Crystal, Space group, System, Method, Result, experiment
FePtPdNi, Pmmm, "Al dopant on a Pt site, 25% Al", DFT-LDA, average DOS within approximately ±0.4 eV of the Fermi level 1.035 states/eV per atom; spin polarization ratio near the Fermi energy -58.73 %; total magnetic moment per cell 15.91 μ_B; largest atomic spin magnetic moment 2.879 μ_B, -
2H-tungsten diselenide, P6₃/mmc, -, DFT (PBE), calculated widest gap in the density of states around EF 0.870 eV; calculated HOMO-LUMO gap 0.870 eV, band gap 1.2 eV (indirect)
cubic SrTiO3, Pm-3m, -, DFT (PBEsol), length of lattice vector a 3.899 Å, a = 3.9 Å (cubic)
Pd₃PtGe₂Si₂, Pm, -, PET-OMat-S (machine-learned potential), VRH shear modulus G 48.04 GPa; E_Hill 129.2 GPa; highest phonon frequency at q = 0 for the cell used in the calculation 350.3 cm^-1; mixing enthalpy with respect to Pmn21 Pt₂GeSi and Pmn21 Pd₂GeSi -1.486 meV atom⁻¹, -